Simulation summary

crystal & system & functional & remark & result \\
\hline
5-layer stack of WS2 in AbA BcB CaC AcA CbC stacking & site order: bottom to top, uppercase = anion & r²SCAN+rVV10 & not checked against measurements & ΔV (electrostatic potential averaged over atomic sites, layer 2 − layer 1, counted from the bottom) -46.6 mV; transferred electron density Δn from layer 1 (lower) to layer 2 (upper) 1.64 ×10¹² cm⁻²; ΔV (electrostatic potential averaged over atomic sites, layer 3 − layer 2, counted from the bottom) -55.0 mV; transferred electron density Δn from layer 2 (lower) to layer 3 (upper) 1.70 ×10¹² cm⁻²; ΔV (electrostatic potential averaged over atomic sites, layer 4 − layer 3, counted from the bottom) -0.7 mV; transferred electron density Δn from layer 3 (lower) to layer 4 (upper) -0.05 ×10¹² cm⁻² \\
5-layer stack of WSe2 in AbA CaC BcB CbC BaB stacking & site order: bottom to top, uppercase = anion & HSE06 on r²SCAN+rVV10 geometries & not checked against measurements & ΔV (electrostatic potential averaged over atomic sites, layer 2 − layer 1, counted from the bottom) 52.1 mV; ΔV (electrostatic potential averaged over atomic sites, layer 3 − layer 2, counted from the bottom) 45.6 mV; ΔV (electrostatic potential averaged over atomic sites, layer 4 − layer 3, counted from the bottom) -0.2 mV; ΔV (electrostatic potential averaged over atomic sites, layer 5 − layer 4, counted from the bottom) -51.4 mV \\